HSE06 gives Mg substituting for Ca in Ca2Ru2O7 [Fd-3m] (1 in 8) (remark: doubtful: the cell isn't fully relaxed) a N(E) within ~0.4 eV of E<sub>F</sub> of 0.207 states/eV per atom. LDA (VWN) gives orthorhombic intermetallic NbV<sub>2</sub>Ru<sub>6</sub>Zn<sub>3</sub> [Immm] a N(E) within ~0.4 eV of E<sub>F</sub> of 0.831 states/eV per atom. HSEsol predicts that cubic intermetallic AgCu<sub>4</sub>In [F-43m] has a N(E) within ~0.4 eV of E<sub>F</sub> of 0.281 states/eV per atom. SOGGA11 gives tetragonal intermetallic PdAuSn<sub>4</sub> [P4/mmm] a N(E) within ~0.4 eV of E<sub>F</sub> of 0.450 states/eV per atom. r2SCAN gives Li substituting for Au in hexagonal intermetallic SrAu<sub>3</sub>Ag<sub>2</sub> [P6/mmm] (1 in every 18 substituted) a N(E) within ~0.4 eV of E<sub>F</sub> of 0.351 states/eV per atom. LDA predicts that As substituting for Si (site 5 of 10) in trigonal SnSi<sub>5</sub> (tin silicide) [P3m1] (1 in every 30 substituted) has a N(E) within ~0.4 eV of E<sub>F</sub> of 0.151 states/eV per atom. PBEsol gives Y substituting for La in rhombohedral intermetallic La<sub>2</sub>Ru<sub>3</sub>Co [R-3m] (1 in every 8 substituted) a N(E) within ~0.4 eV of E<sub>F</sub> of 1.317 states/eV per atom, a DOS spin polarization near E<sub>F</sub> of -22.47 % and a largest atomic spin magnetic moment of 0.901 Bohr magnetons. HSE06 predicts that neutral antisite vanadium on the Rh sublattice in orthorhombic intermetallic V<sub>2</sub>RhPt [Cmmm] (32-atom supercell) has a N(E) within ~0.4 eV of E<sub>F</sub> of 0.636 states/eV per atom.